Computed values

Task: estimate the PBEsol result for Ge5SiN8 in R-3m.
Answer: formation enthalpy -0.29 eV atom⁻¹

Task: estimate the PBE result for Cu2FeH6 in Fm-3m.
Answer: formation enthalpy 0.33 eV atom⁻¹

Q: What does r2SCAN give for Ga2Mg2O5 in P21/m (remark: doubtful: it includes the strain energy of another functional's geometry)?
A: The formation enthalpy is -2.47 eV atom⁻¹.

Q: What does PBE give for HfNbO8Zr2 in I-42m?
A: The formation enthalpy is -3.16 eV atom⁻¹.

Q: What does PBE give for Co5Si8Sm9 in Immm?
A: The formation enthalpy is -0.63 eV atom⁻¹.

Q: What does PET-OMat-S (machine-learned potential) give for γ-Au5Zn8?
A: The formation enthalpy is -0.18 eV atom⁻¹.

Task: estimate the PBE result for WMoO4 in Cmmm.
Answer: formation enthalpy -1.89 eV atom⁻¹

Task: estimate the PET-OMat-S (machine-learned potential) result for Al3Ni in R-3m.
Answer: formation enthalpy -0.24 eV atom⁻¹
In experiments on Al3Ni (ε, Pnma), the formation enthalpy is -152 kJ/mol (298 K).

Q: What does PBE give for BiC2GaTi4 in P-6m2?
A: The formation enthalpy is -0.66 eV atom⁻¹.

Task: estimate the PET-MAD-S 1.6 (machine-learned potential) result for a 2D sheet of Se4TaW.
Answer: formation enthalpy -0.77 eV atom⁻¹

Task: estimate the revPBE result for HfMoN3Ru in I4mm (remark: doubtful: it includes the strain energy of another functional's geometry).
Answer: formation enthalpy -0.22 eV atom⁻¹

Q: What does r2SCAN give for ordered Sn0.25Ge0.25Si0.5O2 in Immm?
A: The formation enthalpy is -2.29 eV atom⁻¹.